{"compound": "Pd5Se", "space_group": "C2/m", "system": "(010) surface, 8.7 Å film", "method": "HISS", "remark": "doubtful: it includes the strain energy of another functional's geometry", "surface energy [J/m²]": 0.98}